DFT results

| crystal | space group | system | method | result |
|---|---|---|---|---|
| rhombohedral Ba₃LaBiS₆ | R3̄c | at 300 K | r²SCAN+rVV10 | lattice heat conductivity 1.4 W m⁻¹ K⁻¹; k_L (no isotope scattering) 1.4 W m⁻¹ K⁻¹; lattice thermal conductivity of a polycrystal with 100 nm grains 1.1 W m⁻¹ K⁻¹; thermal diffusivity α (lattice only) 1.0 mm²/s; volumetric specific heat at constant volume 1.38 MJ/(m³ K); heat-capacity-weighted mean anharmonic linewidth relative to frequency (%) 3.3 |
| tetragonal Sr₅Bi₃F | I4/mcm | at 300 K | r²SCAN+rVV10 | lattice thermal conductivity along the a axis 0.70 W m⁻¹ K⁻¹; κ_ph ∥ b 0.70 W m⁻¹ K⁻¹; κ_L along c 0.78 W m⁻¹ K⁻¹ |